Computed values

Q: What does GGA-PBE give for the δ′-Ti$_{2}$N(110) surface (thickness t = 5.8 Å) (remark: doubtful: it includes the strain energy of another functional's geometry)?
A: The surface energy σ is 2.71 J/m^2.

Q: What does MACE-MPA-0 (machine-learned potential) give for the tetragonal SrPd$_{2}$As$_{2}$(100) surface (I4/mmm, tetragonal) (thickness t = 6.5 Å)?
A: The surface energy σ is 0.75 J/m^2.

Q: What does GGA-PBEsol give for the CuPt-ordered GaAs$_{0.5}$Sb$_{0.5}$(11$\bar{2}$0) surface (thickness t = 8.3 Å)?
A: The surface energy σ is 0.55 J/m^2.

Q: What does TPSS give for the zinc-blende AlP(110) surface (thickness t = 11.7 Å) (remark: doubtful: it includes the strain energy of another functional's geometry)?
A: The surface energy σ is 0.92 J/m^2.